At the ωB97M-V//r²SCAN+rVV10 level, the reaction O-Ni(C5H5)* + NH3 → O-Ni(NH2)* + CpH (co-reactant's ligand exchange; following O-H* + NiCp2 → O-Ni(C5H5)* + CpH; the grafted Ni is bonded to one O of the surface) on α-cristobalite SiO2(101) with 4.9 single silanols per nm² (1.63 nm² cell) (remark: not checked against measurements) shows an E_ads of the unreacted molecule (negative = bound) of -1.05 eV, an E_rxn (separated products vs. separated reactants) of 1.31 eV, a best-site reaction energy including product desorption, from separated reactants to separated products (best of the sites found) of 1.08 eV, a pre-desorption reaction energy, from separated reactants to adsorbed products of 0.64 eV and a desorption energy E_des (gaseous product) of 0.67 eV.
According to HSE06-D3(BJ)//r²SCAN+rVV10 with a CCSD(T) cluster correction, the etch step (*Ge)SiH(OH)2 + HF(g) → *GeH + SiHF(OH)2(g) (HF breaking the last Si-Ge back bond) on Ge(111) with a monolayer of H (one on each outermost Ge atom) (1.25 nm² cell) (remark: not checked against measurements) has an adsorption energy ΔE_ads of the unreacted species (more negative = more strongly bound) of -0.40 eV, an energy of reaction for infinitely separated reactants and products of -1.20 eV, an energy change on forming the adsorbed products from the separated reactants of -1.40 eV and a desorption energy E_des of the volatile product of 0.20 eV.
According to HSE06-D3(BJ)//r²SCAN+rVV10, the etch step (*Si)2SiI2 + I2(g) → (*Si)SiI3 + *SiI (I2 breaking the Si-Si back bond; once the site has reacted with 1 HI) on Si(111), with one H on each top Si atom (1.15 nm² cell) (remark: not checked against measurements) has an adsorption energy ΔE_ads of the unreacted species (more negative = more strongly bound) of -0.72 eV.